We ran GGA-PBEsol on a Pb-for-Ta substitution (next to 5 As, 3 P and 3 Ta) in monoclinic Ta3MoAs4P4 [No. 8] (1 in 9) and found that its substitution energy is 4.6 eV.
We ran HSE on a Zr-for-Sn substitution in chalcopyrite CdSnAs2 (1 in 8) (remark: doubtful: it includes the strain energy of another functional's geometry) and found that its substitution energy is -0.9 eV.
We ran MS-B86bl on a Cd-for-Au substitution in rhombohedral Sc-Ir-Au compound Sc4Ir2Au [No. 166] (1 in 4) (remark: doubtful: it includes the strain energy of another functional's geometry) and found that its substitution energy is 1.3 eV.
When a Nb-for-Ta substitution in monoclinic ordered Zr0.5Ti0.5TaSi4 [No. 5] (1 in 6) is calculated with PET-OMat-S (machine-learned potential), the substitution energy is -0.4 eV.
When K substituting for Ba (next to 3 Ba, 12 Mg and 1 Sr) in Ba3SrMg8 [P3m1] (1 in 9) is calculated with PET-MAD-S 1.6 (machine-learned potential), the substitution energy is 0.8 eV.
When In substituting for Ag in CaAg2Zn2 [I4/mmm] (1 in 10) is calculated with rMS-RPBEl (remark: doubtful: it includes the strain energy of another functional's geometry), the substitution energy is -0.2 eV.
We ran GGA-PBEsol on an In-for-Ag substitution in orthorhombic silver oxide Ag2O3 [No. 43] (1 in 12) and found that its substitution energy is -3.4 eV.
We ran HSE on a Ge-for-In substitution (site 1 of 3) in triclinic In3BAs2Sb2 [No. 1] (1 in 12) (remark: doubtful: it includes the strain energy of another functional's geometry) and found that its substitution energy is 1.4 eV.
When a Sb-for-Sn substitution (site 1 of 3) in hexagonal Ti-Fe-Sn compound TiFe6Sn6 [No. 191] (1 in 18) is calculated with r²SCAN (remark: not the ground state), the substitution energy is 0.1 eV.
We ran MACE-MPA-0 (machine-learned potential) on an As-for-S substitution (site 1 of 2) in monoclinic Cu2CdSiS3Te [No. 8] (1 in 12) and found that its substitution energy is 1.1 eV.
We ran HSE on a Nb-for-Sn substitution in rock-salt SnTe [No. 225] (1 in 16) (remark: doubtful: it includes the strain energy of another functional's geometry) and found that its substitution energy is 0.8 eV.
When a Ru-for-Fe substitution in L12 Ni3Fe [No. 221] (1 in 8) is calculated with r²SCAN+rVV10, the substitution energy is 0.9 eV.
We ran PET-MAD-S 1.6 (machine-learned potential) on Ag substituting for Cu in CuSn2S4 [I41/amd] (1 in 4) and found that its substitution energy is 0.4 eV.
When an Ag-for-Au substitution (site 1 of 3) in orthorhombic barium gold tin antimonide Ba2Au4Sn3Sb [No. 21] (1 in 12) is calculated with HSE, the substitution energy is 0.4 eV.
We ran GGA-PBEsol on F substituting for O (next to 2 Ge) in Ba2CuGe2O7 [P-421m] (1 in 28) and found that its substitution energy is -0.2 eV.
We ran r²SCAN+SOC on a Pb-for-Sn substitution in rhombohedral silver tin antimonide AgSn2Sb [No. 166] (1 in 14) (remark: doubtful: it includes the strain energy of another functional's geometry) and found that its substitution energy is 0.0 eV.